Calculated properties

## Co_4 cluster on low-cristobalite SiO2(101) with 4.9 single silanol groups per square nanometre, unreacted with the surface
r2SCAN+rVV10 results
remark: this method missed its lab check; may include a change of the surface itself; rests on an intact structure that is metastable against reacting with the surface; the flat form isn't level
energy difference between heaped or upright and flat-lying structures (former minus latter): -0.29 eV

## breaking of the Si-N bond by HF2⁻(aq) in SiN_x modeled as the cluster Si(NH2)2(OH)-NHSiH3, 1 M etchant, 4 more waters treated explicitly, associative channel
r2SCAN-D4/SMD//B3LYP-D4 results
remark: this method missed its lab check
reactant-complex free energy at 25 °C, referenced to the free reactants: -0.6 kJ/mol
ΔG‡(TS1) vs. separated reactants (Si–F formation, 25 °C): 25.8 kJ/mol
Gibbs free energy at 25 °C of adduct intermediate Int1 referenced to the infinitely separated reactants: -40.8 kJ/mol
Gibbs free energy change from the isolated reactants to the second transition state (hydrogen transfer) at 25 °C: 20.7 kJ/mol
ΔG(separated reactants → adduct Int2) at 25 °C: 20.7 kJ/mol
Gibbs free energy of the third intermediate (adduct) relative to the separated reactants at 25 °C: 1.1 kJ/mol

## α-quartz GeO2 in P3121, Y on Ge's site, net spin 1 μB at charge 0 and 0 μB at charge -1
DFT-HSE06 results
remark: the same atoms are lower as another defect; such energies were too low in their lab check
photon energy of vertical emission on electron capture at charge 0, if radiative: 1.85 eV
vertical optical transition energy for electron ionization at q = -1: 4.87 eV
vertical emission energy for radiative capture of a hole by the defect in charge state -1: 0.72 eV
vertical optical transition energy for hole ionization at q = 0: 3.73 eV

## the reaction Rh(hfac)(CO)2* → Rh(CO)2* + hfac* on Rh(211) precovered with 1.1 hfac per nm², 1.78 nm² cell, hfac: hexafluoroacetylacetonate
RPBE//rev-vdW-DF2 results
remark: DFT didn't follow the whole path; the reactant is unbound in this method, so this means little
activation barrier relative to the adsorbed reactant: 0.42 eV

## the reaction SiBrI* → SiI* + Br* on Si-terminated HfSi(210) (axes b < c < a)
optB88-vdW//rev-vdW-DF2 results
remark: not checked against measurements
reaction energy E_rxn, non-interacting separate adsorbates: -0.24 eV

## amorphous In-Ga-O with In:Ga = 3:1, O atom (bonded to 2 In and 2 Ga; 2.64 Å from the defect) at an O vacancy (charge +2; the missing O was bonded to 2 In and 2 Ga; nearest metals Ga at 2.2 Å, Ga at 2.3 Å, In at 2.3 Å, In at 2.4 Å and Ga at 3.6 Å)
LAK on r2SCAN geometries results
remark: such values missed their lab check; a learned potential made the glass
¹⁷O C_Q: 1.10 MHz

## amorphous In-Ga-Zn oxide (In:Ga:Zn = 1:4:1), O atom (bonded to 1 In and 2 Ga; 2.89 Å from the defect) at interstitial H (charge +1; as a hydroxyl; nearest metals Ga at 2.3 Å, Zn at 2.4 Å, Zn at 2.4 Å, Ga at 2.7 Å and Ga at 3.0 Å)
LAK on r2SCAN geometries results
remark: such values missed their lab check; a learned potential made the glass; the sign means little, as η is near 1
¹⁷O C_Q: -4.24 MHz

## thermal ALD of NiAl on Al-terminated NiAl(100) from Ni(dmap)2, then AlCl3, then H2, doses: 10 Pa for 2 s then 100 Pa for 10 s then 100 Pa for 10 s, with 5 s purges, dmap: 1-dimethylamino-2-propoxide
a mean-field microkinetic model on RPBE//rev-vdW-DF2 (worse than guessing on published processes) results
remark: this model missed its lab check; growth from the precursor alone may be false; the precursor already loosens a ligand as it lands; the model has no sink for the precursor's carbon, so any that stays limits growth; saturation is unsure, as dense layers rebuild the surface; unlimited, CVD-like growth from an endless supply of gas, off the film's composition, with solid C favoured
net GPC (Al, 200 °C): 0.28 atoms/nm²
net GPC (Ni, 200 °C): 12 atoms/nm²

## TiSi in Pnma, Be diffusion by exchange with a vacancy, on the Si site, paired with a V_Si, axes b < c < a
PBEsol on r2SCAN geometries results
remark: not checked against measurements; activation energies built on it missed their lab check
migration energy along [010]: 2.71 eV
upper bound on the migration barrier for three-dimensional diffusion: 3.26 eV
peak energy of the highest impurity–vacancy exchange step, measured from the most strongly bound impurity–vacancy pair: 1.40 eV

## a Ga dangling bond (backed by two As and one O) with Si in place of the Ga near the interface of Al2O3 on cation-terminated In0.5Ga0.5As(001), 0.3 Å into the In0.5Ga0.5As from interface 2, the lower cation-terminated (001) face of In0.5Ga0.5As against Al2O3
DFT-r2SCAN results
remark: one site in one model; not checked against measurements
passivation reaction energy (negative if exothermic) exchanging atoms with Si and α-Ga (Fermi level at mid-gap of In0.5Ga0.5As): 0.10 eV

## pristine (001) facet of m-HfO2, surface Hf atom (bonded to 6 O, and to F of the adsorbate; 1.1 Å below the adsorbate-free surface's top heavy atom) beside reacted MoF6 (split into F4Mo (on Hf and O) and 2 × F (on Hf)), surface coverage 0.95 nm⁻²
HSE06 ΔSCF on r2SCAN+rVV10 geometries results
remark: its lab check passed, but had no case like this; the surface is metastable, as it has a lower form; other products may be lower; less sure for a transition metal in a compound
Hf 4f7/2 core-level shift with respect to the substrate line: -0.03 eV

## diamond cubic Si in Fd-3m, Au on Si's site next to Sn on Si's site, charge +1, spin 1, about C3v symmetry, nucleus: Si with 4 Si at 2.35 to 2.36 Å, 7.72 Å from the atom with the most spin, mean of 6 alike
DD-PBE0 on HSE06 geometries results
remark: the ground state is unsure; the isotropic part lacks core polarization
isotropic HFCC of ²⁹Si: -2.47 MHz
silicon-29 dipolar hyperfine coupling constant (A∥ − A_iso)/2: -1.05 MHz

## Ir grown on Ir(100) by thermal ALD with alternating CpIr(CO)2 and N2H4 pulses, doses: 10 Pa for 2 s then 100 Pa for 10 s, with 5 s purges
a mean-field microkinetic model on rev-vdW-DF2 (worse than guessing on published processes) results
remark: this model missed its lab check; the precursor already loosens a ligand as it lands; the model has no sink for the precursor's carbon, so any that stays limits growth; self-limited growth, with solid C favoured
net GPC (Ir, 300 °C): 0.54 atoms/nm²

## the gas-phase protolysis RhCl3 + CH3CH(CH3)OH → Rh(CH3CH(CH3)O)Cl2 + HCl
collision-limit rate theory on CCSD(T)//ωB97X-D3(BJ) results
remark: the same calculation in ωB97M-V missed its lab check on rates; no saddle was found, and the real rate may be far lower; a ground state's spin is unsure
decadic logarithm of an upper limit on the reaction rate constant in cm³ per molecule per second at 100 °C in the high-pressure limit: -10.3
decadic logarithm of an upper limit on the reaction rate constant in cm³ per molecule per second at 200 °C in the high-pressure limit: -10.5
decadic logarithm of an upper limit on the reaction rate constant in cm³ per molecule per second at 300 °C in the high-pressure limit: -10.6
decadic logarithm of an upper limit on the reaction rate constant in cm³ per molecule per second at 400 °C in the high-pressure limit: -10.7

## bond-breaking step MoOCl3* → MoCl3* + oxygen adatom on molybdenum (110) with a preadsorbed C2H5 density of 3.6 nm⁻², periodic surface cell of 1.12 square nanometres
optB88-vdW//rev-vdW-DF2 results
remark: the same calculation in rev-vdW-DF2 missed its lab check on clean surfaces' barriers; the layer rearranges into a higher form than its reference, and a lower one may exist; only an estimate, as no saddle converged
transition-state energy relative to the gas-phase reactant: -4.21 eV
transition-state energy relative to that on the clean surface, both referenced to the gas phase: 0.54 eV

## a 6-atom Fe cluster on monolayer MoSe2, unreacted with the surface
r2SCAN+rVV10 results
remark: this method missed its lab check; rests on an intact structure that is metastable against reacting with the surface; the flat form isn't level
energy difference between heaped or upright and flat-lying structures (former minus latter): -1.58 eV